GGA-PBEsol gives H at the Σ13 symmetric tilt grain boundary of bcc Mo with boundary plane (431) and tilt axis [-111] (one solute atom per 1.01 nm²) (remark: only its sign in r2SCAN was checked against measurements) a Rice-Wang change in the work of separation per solute atom (negative if embrittling) (solute left where the cleavage finds it) of -0.57 eV. GGA-PBEsol gives a solute Al atom at the [001] symmetric tilt CSL boundary Σ17(410) in fcc Cu (one solute atom per 0.79 nm²) (remark: only its sign in r2SCAN was checked against measurements) a Rice-Wang change in the work of separation per solute atom (negative if embrittling) (solute at its most stable site on either fracture surface) of 0.12 eV.